First-principles data

At the EAM (force field) level, PtPdNi2 (C2/m) (-1% uniaxial strain along [100]) shows a strain energy of 0.804 meV per atom and a uniaxial tensile stress (negative in compression) of -2.057 GPa.
At the GGA-PBEsol level, Si4Ge3Sn (Pm) (+2% equibiaxial strain in (001), other strain components zero) (remark: doubtful) shows a strain energy of 9.802 meV per atom.
According to GGA-PBE, SnGeSe2 (R-3m) (+1.5% strain applied along the [1-100] axis) has a strain energy of 1.150 meV per atom and a uniaxial tensile stress (negative in compression) of 1.046 GPa.
According to PET-OMat-S (machine-learned potential), an atomically thin sheet of TiZrTe4 (-3% in-plane biaxial strain) has a strain energy of 13.29 meV per atom and an avg. in-plane σ2D (tension > 0) of -1.649 N/m.
According to PET-OMAD-S (machine-learned potential), BiCsF4 (R-3m) (strained +0.75% in shear between [0001] and [1-100]) has a strain energy of 0.062 meV per atom and a τ of 0.136 GPa.
According to r²SCAN, thallium hexachlorostannate (Fm-3m) (+1.6% (110) biaxial strain) has a strain energy of 1.502 meV per atom and a direction-averaged in-plane stress σip (positive for tension) of 0.517 GPa.
At the PET-OMAD-S (machine-learned potential) level, stumpflite (PtSb) (+2% (11-20) biaxial strain) shows a strain energy of 8.431 meV per atom and a direction-averaged in-plane stress σip (positive for tension) of 3.221 GPa.
According to MEAM (force field), NiCo7Fe8 (P4/mmm) (+2% equibiaxial strain in (001), other strain components zero) has a strain energy of 11.99 meV per atom and a direction-averaged in-plane stress σip (positive for tension) of 7.850 GPa.
At the MACE-MPA-0 (machine-learned potential) level, TiSi2TaC4 (P3m1) (+1.5% strain applied along the [0001] axis) shows a strain energy of 2.566 meV per atom and a uniaxial tensile stress (negative in compression) of 4.496 GPa.
According to PET-MAD-S 1.6 (machine-learned potential), AuPd2 (Immm) (strained +2.25% in shear between [100] and [010]) has a strain energy of 1.613 meV per atom and a τ of 1.430 GPa.
According to GGA-PBE, a sheet of ZrMo2O8 (+0.5% biaxial strain in its plane) has a strain energy of 0.174 meV per atom and an avg. in-plane σ2D (tension > 0) of 0.407 N/m.
At the GGA-PBE level, Al2YLaO6 (I-42m) (+3% (001) biaxial strain) shows a strain energy of 16.57 meV per atom and a direction-averaged in-plane stress σip (positive for tension) of 7.994 GPa.